Compound, System, Method, Remark, "log10 of the net rate per site in s⁻¹ at 150 °C, for this reaction in the absence of competing ones", "log10 of the net rate per site in s⁻¹ at 250 °C, for this reaction in the absence of competing ones", "log10 of the net rate per site in s⁻¹ at 350 °C, for this reaction in the absence of competing ones"
"amorphous SiO2 with a methylated surface, used as a model of SiOCH, having 2.8 Si-CH3 and 1.4 OH per square nanometer", "reaction O-[C3H9Si]* + Ru(EtCp)2 → O-Ru(EtCp)* + [C3H9Si]EtCp (Ru(EtCp)2 = bis(ethylcyclopentadienyl)ruthenium) at a full inhibitor layer of hexamethyldisilazane (bound by SiMe3(NHSiMe3) + H* → SiC3H9* + SiC3H11N; 0.7 per nm²), 1.45 nm² periodic slab, gas held at 10 Pa", transition-state theory on rev-vdW-DF2//r2SCAN+rVV10, "not checked against measurements; from a constrained structure, not a true saddle; one patch of a glass that a learned potential made; the final products' energy is unknown; the slab may have a lower form; with estimated vibrations", -45.4, -36.9, -31.2